With ωB97M-V/SMD//B3LYP-D4, we obtain for the aqueous cleavage of the Zr-O bond of Zr(OH)3-OZr(OH)3 (a cluster model of ZrO2) by HF (no further explicit waters, etchant at 1 mol/L, a path on which the metal first binds the new group) (remark: this method missed its lab check; the metal has fewer neighbors than in many solids, so may react far more easily than its film; the metal may hold too few waters; ωB97M-V's barriers on metals are below measured ones; forms with a further bridge, which can be much lower, were left out) a gas-phase electronic energy component of the Gibbs free energy of activation at 25 °C of 50.8 kJ mol⁻¹, an implicit solvation term in ΔG‡ (25 °C) of 24.1 kJ mol⁻¹, a zero-point vibrational energy (ZPVE) contribution to the Gibbs energy of activation at 25 °C of -12.1 kJ mol⁻¹, a thermal enthalpy correction to ΔG‡ (excluding ZPE) at 25 °C of -2.3 kJ mol⁻¹ and an entropic component of the activation free energy (−TΔS, 25 °C) of 4.1 kJ mol⁻¹.
Calculations on Si–O bond cleavage in Si(OH)F₂-OSiH₃ (a cluster model of SiO₂) by OH⁻ in aqueous solution (no further explicit waters, etchant at 1 mol/L, associative path) with ωB97M-V/SMD//B3LYP-D4 (remark: this method missed its lab check; with so few waters the barrier may be far off) yield a gas-phase electronic energy component of the Gibbs free energy of activation at 25 °C of 46.0 kJ mol⁻¹, an implicit solvation term in ΔG‡ (25 °C) of 19.7 kJ mol⁻¹, a zero-point vibrational energy (ZPVE) contribution to the Gibbs energy of activation at 25 °C of -2.9 kJ mol⁻¹, a thermal enthalpy correction to ΔG‡ (excluding ZPE) at 25 °C of -4.3 kJ mol⁻¹ and an entropic component of the activation free energy (−TΔS, 25 °C) of 11.8 kJ mol⁻¹.
With ωB97M-V/SMD//B3LYP-D4, we obtain for the aqueous cleavage of the Si-N bond of Si(OH)3-NH2 (a cluster model of silicon nitride) by H3PO4 (no further explicit waters, etchant at 1 mol/L, associative path) (remark: this method missed its lab check; ωB97M-V's Si-N barriers are far below those from measured etch rates) a gas-phase electronic energy component of the Gibbs free energy of activation at 25 °C of 21.7 kJ mol⁻¹, an implicit solvation term in ΔG‡ (25 °C) of 21.8 kJ mol⁻¹, a zero-point vibrational energy (ZPVE) contribution to the Gibbs energy of activation at 25 °C of -14.8 kJ mol⁻¹, a thermal enthalpy correction to ΔG‡ (excluding ZPE) at 25 °C of 4.5 kJ mol⁻¹ and an entropic component of the activation free energy (−TΔS, 25 °C) of -11.4 kJ mol⁻¹.
With ωB97M-V/SMD//B3LYP-D4, we obtain for Si(OSiH₃)(OH)₂–OSiH₃ + H2O (aqueous Si–O cleavage, SiO₂ cluster model) (associative reaction in pure water with 4 more waters included explicitly) (remark: this method missed its lab check) a gas-phase electronic energy component of the Gibbs free energy of activation at 25 °C of 10.5 kJ mol⁻¹, an implicit solvation term in ΔG‡ (25 °C) of -0.6 kJ mol⁻¹, a zero-point vibrational energy (ZPVE) contribution to the Gibbs energy of activation at 25 °C of 8.4 kJ mol⁻¹, a thermal enthalpy correction to ΔG‡ (excluding ZPE) at 25 °C of -9.2 kJ mol⁻¹ and an entropic component of the activation free energy (−TΔS, 25 °C) of 71.9 kJ mol⁻¹.
With ωB97M-V/SMD//B3LYP-D4, we obtain for the aqueous cleavage of the Si-N bond of Si(CH3)2(NH2)-NHSiH3 (a cluster model of SiCN) by HO2⁻ (keeping its O-O bond) (3 further explicit waters, etchant at 1 mol/L, associative path) (remark: this method missed its lab check; ωB97M-V's Si-N barriers are far below those from measured etch rates) a gas-phase electronic energy component of the Gibbs free energy of activation at 25 °C of -28.7 kJ mol⁻¹, an implicit solvation term in ΔG‡ (25 °C) of 40.0 kJ mol⁻¹, a zero-point vibrational energy (ZPVE) contribution to the Gibbs energy of activation at 25 °C of 7.2 kJ mol⁻¹, a thermal enthalpy correction to ΔG‡ (excluding ZPE) at 25 °C of -4.3 kJ mol⁻¹ and an entropic component of the activation free energy (−TΔS, 25 °C) of 63.5 kJ mol⁻¹.
With ωB97M-V/SMD//B3LYP-D4, we obtain for Si(OH)₂F–GeH₃ + H2O (aqueous Si–Ge cleavage, SiGe cluster model) (associative reaction in pure water with 3 more waters included explicitly) (remark: this method missed its lab check; ωB97M-V's barriers for Ge and SiGe are far above those from measured etch rates) a gas-phase electronic energy component of the Gibbs free energy of activation at 25 °C of 73.9 kJ mol⁻¹, an implicit solvation term in ΔG‡ (25 °C) of -51.5 kJ mol⁻¹, a zero-point vibrational energy (ZPVE) contribution to the Gibbs energy of activation at 25 °C of 2.6 kJ mol⁻¹, a thermal enthalpy correction to ΔG‡ (excluding ZPE) at 25 °C of -2.9 kJ mol⁻¹ and an entropic component of the activation free energy (−TΔS, 25 °C) of 48.8 kJ mol⁻¹.
Calculations on Si–Si bond oxidation by H₂O₂ in the presence of NH₃ in water (SiH₂F-SiH₃ cluster model of Si) (3 additional explicit water molecules, 1 M preassociated etchant, stepwise oxidation) with ωB97M-V/SMD//B3LYP-D4 (remark: this method missed its lab check) yield a gas-phase electronic energy component of the Gibbs free energy of activation at 25 °C of 0.6 kJ mol⁻¹, an implicit solvation term in ΔG‡ (25 °C) of 38.2 kJ mol⁻¹, a zero-point vibrational energy (ZPVE) contribution to the Gibbs energy of activation at 25 °C of -6.6 kJ mol⁻¹, a thermal enthalpy correction to ΔG‡ (excluding ZPE) at 25 °C of -0.4 kJ mol⁻¹ and an entropic component of the activation free energy (−TΔS, 25 °C) of 1.6 kJ mol⁻¹.
With ωB97M-V/SMD//B3LYP-D4, we obtain for the SiH₂(OH)-GeH₃ + ClO⁻ reaction in aqueous solution (Si–Ge bond oxidation, SiGe cluster model) (+3 explicit H2O, 1 M etchant, 1-step oxidation) (remark: this method missed its lab check; only the oxidant's O transfer was searched, and its Cl transfer may be much faster; ωB97M-V's barriers for Ge and SiGe are far above those from measured etch rates) a gas-phase electronic energy component of the Gibbs free energy of activation at 25 °C of -92.2 kJ mol⁻¹, an implicit solvation term in ΔG‡ (25 °C) of 55.9 kJ mol⁻¹, a zero-point vibrational energy (ZPVE) contribution to the Gibbs energy of activation at 25 °C of 13.3 kJ mol⁻¹, a thermal enthalpy correction to ΔG‡ (excluding ZPE) at 25 °C of -3.5 kJ mol⁻¹ and an entropic component of the activation free energy (−TΔS, 25 °C) of 60.3 kJ mol⁻¹.
Calculations on Si–O scission in Si(OH)₃-OH(aq) by F⁻(aq) (2 extra explicit H2O, [etchant] = 1 M, associative pathway) with ωB97M-V/SMD//B3LYP-D4 (remark: this method missed its lab check) yield a gas-phase electronic energy component of the Gibbs free energy of activation at 25 °C of 59.6 kJ mol⁻¹, an implicit solvation term in ΔG‡ (25 °C) of 8.1 kJ mol⁻¹, a zero-point vibrational energy (ZPVE) contribution to the Gibbs energy of activation at 25 °C of -5.1 kJ mol⁻¹, a thermal enthalpy correction to ΔG‡ (excluding ZPE) at 25 °C of -1.8 kJ mol⁻¹ and an entropic component of the activation free energy (−TΔS, 25 °C) of 4.0 kJ mol⁻¹.
With ωB97M-V/SMD//B3LYP-D4, we obtain for the aqueous cleavage of the Si-O bond of Si(CH₂CH₂CF₃)(OH)₂-OSiH₃ (a cluster model of a low-k film or a silane's monolayer) by HF with H₃O⁺ (3 additional explicit water molecules, 1 M preassociated etchant, associative pathway) (remark: this method missed its lab check) a gas-phase electronic energy component of the Gibbs free energy of activation at 25 °C of -29.9 kJ mol⁻¹, an implicit solvation term in ΔG‡ (25 °C) of 18.8 kJ mol⁻¹, a zero-point vibrational energy (ZPVE) contribution to the Gibbs energy of activation at 25 °C of 17.3 kJ mol⁻¹, a thermal enthalpy correction to ΔG‡ (excluding ZPE) at 25 °C of -4.1 kJ mol⁻¹ and an entropic component of the activation free energy (−TΔS, 25 °C) of 68.4 kJ mol⁻¹.
Calculations on the Ge-H bond cleavage of cluster GeH₂(GeH₃)-H (Ge model) by H2O(aq) helped by NH₃ (with 3 extra water molecules treated explicitly, 1 mol L⁻¹ etchant, direct pathway involving no adduct) with ωB97M-V/SMD//B3LYP-D4 (remark: this method missed its lab check; ωB97M-V's barriers for Ge and SiGe are far above those from measured etch rates) yield a gas-phase electronic energy component of the Gibbs free energy of activation at 25 °C of 175.1 kJ mol⁻¹, an implicit solvation term in ΔG‡ (25 °C) of -65.3 kJ mol⁻¹, a zero-point vibrational energy (ZPVE) contribution to the Gibbs energy of activation at 25 °C of -8.2 kJ mol⁻¹, a thermal enthalpy correction to ΔG‡ (excluding ZPE) at 25 °C of 1.4 kJ mol⁻¹ and an entropic component of the activation free energy (−TΔS, 25 °C) of 46.9 kJ mol⁻¹.